At the rev-vdW-DF2 level, the decomposition of HCHO* into CH2* and O* over Ru(0001) with MeCp preadsorbed at 1.9 × 10¹⁴ cm⁻² (surface cell area 1.59 nm²) (remark: this method missed its lab check on clean surfaces' barriers; the clean surface's cell may differ in width) shows an energy of the transition state less that on the clean surface, both relative to the gas of -0.05 eV. At the RPBE//rev-vdW-DF2 level, the reaction HCOOH* → CHOH* + O* on Ir(111) precovered with 1.2 (EtCp) per nm² (1.61 nm² cell) (remark: the clean surface's cell may differ in width) shows an energy of the transition state less that on the clean surface, both relative to the gas of 0.03 eV.